DFT results

At the DFT-PBEsol level, cubic Cu [Fm-3m] (under a constant hydrostatic pressure of 4 GPa, in tension along [111], other stresses relaxed, stress and strain counted from the hydrostatic state) shows a true axial stress σ<sub>t</sub> under 1% tensile strain of 2.54 GPa, a true axial stress σ<sub>t</sub> under 2.5% tensile strain of 6.17 GPa, a true axial stress σ<sub>t</sub> under 5% tensile strain of 11.6 GPa, a true axial stress σ<sub>t</sub> under 7.5% tensile strain of 16.3 GPa and a true axial stress σ<sub>t</sub> under 10% tensile strain of 20.2 GPa.
At the RPBE level, cubic Mo [Im-3m] (in tension along [110], other stresses relaxed) shows a true axial stress σ<sub>t</sub> under 1% tensile strain of 2.71 GPa, a true axial stress σ<sub>t</sub> under 2.5% tensile strain of 6.69 GPa, a true axial stress σ<sub>t</sub> under 5% tensile strain of 12.9 GPa, a true axial stress σ<sub>t</sub> under 7.5% tensile strain of 18.4 GPa, a true axial stress σ<sub>t</sub> under 10% tensile strain of 22.8 GPa and a true axial stress σ<sub>t</sub> under 12.5% tensile strain of 26.4 GPa.